Simulation summary

compound, space group, system, functional, "n-type Seebeck coefficient S (10¹⁹ cm⁻³, 900 K, CRTA) [μV K⁻¹]", electron conductivity effective mass at 900 K and a carrier concentration of 10¹⁹ cm⁻³ [m_e], n-type complexity factor Nv*K* at 900 K and n = 10¹⁹ cm⁻³, "n-type PF_max (900 K, τ = 10 fs) [μW/(cm K²)]", maximum n-type power factor along the best axis at 900 K (τ = 10 fs) [μW/(cm K²)], n-type power factor anisotropy at 900 K (best-axis peak over worst-axis value at the same doping)
PbSn3Se4, #11, "temperature: 900, bands: hse06, doping: 19", "Boltzmann transport at a constant relaxation time (r2SCAN's bands fitted to HSE06's, with spin-orbit coupling)", -436, 0.32, 5.4, 68.2, 152.5, 6.9
SnGeTeSe, #11, "temperature: 900, bands: hse06, doping: 19", "Boltzmann transport at a constant relaxation time (r2SCAN's bands fitted to HSE06's, with spin-orbit coupling)", -420, 0.28, 11.2, 123.2, 257.5, 5.1
SrMo5O8, #14, "temperature: 900, bands: hse06, doping: 19", "Boltzmann transport at a constant relaxation time (r2SCAN's bands fitted to HSE06's, with spin-orbit coupling)", -356, 1.13, 0.8, 16.1, 25.1, 9.0